## α-cristobalite SiO2(101) at a hydroxyl coverage of 4.9 nm⁻² (one OH per silanol Si), reaction Ga-O-H* + Zr(NMe2)4 → Ga-O-Zr(NMe2)3* + HNMe2 (next cycle's ligand exchange; following O-H* + GaMe3 → O-GaMe2* + CH4 and then O-GaMe2* + H2O → O-GaMe(OH)* + CH4 and then O-GaMe(OH)* + H2O → O-Ga(OH)2* + CH4; the grafted Ga is bonded to one O and one OH of the surface), cell area 1.63 nm²
r2SCAN+rVV10 results
remark: the starting surface has a lower form
highest occupied level of the slab relative to the vacuum level before the reaction: -7.76 eV
E_LUMO of the slab vs. vacuum (before the step): -1.70 eV

## (110) surface of silicon with every outermost atom terminated by a single hydrogen atom, etch step (*Si)(*SiH)SiBr2 + HBr(g) → (*SiH)SiBr3 + *SiH (HBr breaking the Si-Si back bond; once the site has reacted with 1 HBr), cell area 1.25 nm²
r2SCAN+rVV10 results
remark: its k-points omit Γ, so the gap may be too wide
highest occupied level of the slab relative to the vacuum level before reaction: -5.57 eV
energy of the lowest unoccupied state of the initial slab, referenced to vacuum: -3.58 eV

## (111) surface of germanium with every outermost atom terminated by a single hydrogen atom, etch step (*Ge)GeF3 + H2O(g) → *GeH + GeF3(OH)(g) (H2O breaking the last Ge-Ge back bond), cell area 1.25 nm²
r2SCAN+rVV10 results
remark: its k-points omit Γ, so the gap may be too wide
highest occupied level of the slab relative to the vacuum level before reaction: -5.56 eV
energy of the lowest unoccupied state of the initial slab, referenced to vacuum: -4.08 eV
highest occupied eigenvalue of the reacted slab, referenced to the vacuum level, with no gas-phase products present: -4.69 eV

## bare Si0.5Ge0.5(100), with buckled dimers (p(2×2)), etch step (*Ge)(*GeCl)(*Si)SiCl → the surface without it + SiCl2(g) (SiCl2 leaving, with its neighbour's Cl; once the site has reacted with 1 Cl2), 1.22 nm² cell
r2SCAN+rVV10 results
remark: its k-points omit Γ, so the gap may be too wide; one random arrangement of the alloy
highest occupied level of the slab relative to the vacuum level before reaction: -5.67 eV
energy of the lowest unoccupied state of the initial slab, referenced to vacuum: -5.00 eV

## β-Si3N4(0001) with 6.0 NH2 and 6.0 NH per nm², etch step (*N)2(*NH)Hf(NH2) + HCl(g) → (*N)2(*NH)HfCl + NH3(g) (HCl replacing NH2; Hf in place of the reacting Si atom; the site also has a dative bond to *NH), 1.50 nm² cell
r2SCAN+rVV10 results
highest occupied level of the slab relative to the vacuum level before reaction: -4.28 eV
energy of the lowest unoccupied state of the initial slab, referenced to vacuum: -0.64 eV
highest occupied eigenvalue of the reacted slab, referenced to the vacuum level, with no gas-phase products present: -4.75 eV
lowest unoccupied energy level of the slab relative to vacuum after the reaction step and removal of any gaseous product: -0.83 eV